optB88-vdW predicts that the (11-20) surface plane of Ga3AlN4 [R3m] (7.9-Å-thick slab) has a VBM depth below vacuum of 5.75 eV.
r²SCAN gives the (100) surface plane of Al5P3As2 [C2] (13.2-Å-thick slab) a VBM depth below vacuum of 5.26 eV.
MS-PBEl gives a freestanding sheet of Sn3S4Se2 (remark: doubtful) a VBM depth below vacuum of 6.40 eV.
LDA predicts that the (11-20) surface of AgAlSe2 [R-3m] (3.7 Å film) has a VBM depth below vacuum of 6.17 eV.
r2SCAN+SOC gives the (11-20) surface plane of Li2BaCaP2 [P-3m1] (4.4-Å-thick slab) a VBM depth below vacuum of 3.10 eV.
PBEsol predicts that the (010) surface of Ba2N2At [C2/c] (8.8 Å film) has a VBM depth below vacuum of 2.32 eV.
HISS predicts that the (100) surface of GaAl4PSb4 [Imm2] (4.3 Å film) has a VBM depth below vacuum of 5.95 eV.
HSE06 predicts that the (100) surface plane of mercury(II) sulfide (HgS) [P42/mnm] (14.3-Å-thick slab) has a VBM depth below vacuum of 6.06 eV. In experiments on HgS (phase not stated), the ionisation energy is 5.9 eV (photoelectric threshold).
r²SCAN predicts that the (11-20) surface plane of MgHg3Te4 [R3m] (4.6-Å-thick slab) has a VBM depth below vacuum of 5.41 eV.
HSE06 predicts that the (001) surface plane of LiLuS2 [I41/amd] (8.1-Å-thick slab) has a VBM depth below vacuum of 5.58 eV.
HISS gives a freestanding sheet of plumbous oxide (PbO) [P63mc] (2-layer) (remark: doubtful) a VBM depth below vacuum of 5.27 eV.
PBEsol predicts that the (110) surface of SrGeF6 [Fm-3m] (8.9 Å film) has a VBM depth below vacuum of 7.75 eV.
HSE12 predicts that the (010) surface plane of MgCdSSe [Pm] (6.2-Å-thick slab) has a VBM depth below vacuum of 6.75 eV.
PBEsol predicts that a freestanding sheet of In8Te2Se3S3 (remark: doubtful) has a VBM depth below vacuum of 5.41 eV.
r²SCAN gives the (100) surface plane of Rb2NaZrOF5 [I4mm] (6.1-Å-thick slab) a VBM depth below vacuum of 6.42 eV.
HSE06 predicts that a freestanding sheet of InAlSe3 (remark: doubtful) has a VBM depth below vacuum of 6.82 eV.
vdW-DF3-opt2 predicts that a sheet of Hf2S3Se [P-3m1] (2 layers) has a VBM depth below vacuum of 6.28 eV.
HISS predicts that the (11-20) surface plane of CdZn3S4 [R3m] (9.6-Å-thick slab) has a VBM depth below vacuum of 7.09 eV.
HSE06 predicts that the (100) surface plane of rubidium monouranate (Rb2UO4) [I4/mmm] (4.3-Å-thick slab) has a VBM depth below vacuum of 4.70 eV.
r2SCAN+D3(BJ) predicts that the (010) surface of InAl3As3Sb [Cm] (10.4 Å film) has a VBM depth below vacuum of 5.39 eV.
LDA gives the (100) surface of BeCN2 [I-4m2] (8.9 Å film) a VBM depth below vacuum of 6.17 eV.
PBEsol gives the (10-10) surface plane of ScGaN2 [R-3m] (5.4-Å-thick slab) a VBM depth below vacuum of 3.56 eV.
PBEsol gives the (110) surface plane of K3Sb2 [C2/c] (6.4-Å-thick slab) a VBM depth below vacuum of 1.67 eV.
r²SCAN predicts that the (100) surface plane of ZrNbNO3 [P21] (10.0-Å-thick slab) has a VBM depth below vacuum of 7.21 eV.
SCAN gives the (010) surface plane of Rb2CdO2 [Pbcn] (9.5-Å-thick slab) a VBM depth below vacuum of 3.08 eV.
PBEsol predicts that the (010) surface plane of InAlTe3 [P21/c] (4.1-Å-thick slab) has a VBM depth below vacuum of 5.22 eV.
HSE06 predicts that the (100) surface of AgSbS2 [P4mm] (8.2 Å film) has a VBM depth below vacuum of 5.12 eV.
PBEsol predicts that the (010) surface of In2Al2AsSb3 [P1] (11.0 Å film) has a VBM depth below vacuum of 4.75 eV.
r²SCAN gives the (11-20) surface of CsAcS2 [R3m] (8.8 Å film) a VBM depth below vacuum of 4.21 eV.
r2SCAN+rVV10 predicts that a freestanding sheet of Mn2CoO6 has a VBM depth below vacuum of 8.39 eV.
vdW-DF-C09 predicts that the (110) surface of Ba2PoMnO6 [Fm-3m] (11.6 Å film) (remark: not the ground state) has a VBM depth below vacuum of 3.68 eV.
HSE06 gives S substituting for I (next to 2 Ca and 1 Sr) in a sheet of Sr2CaI6 (1 in 18) a VBM depth below vacuum of 7.23 eV.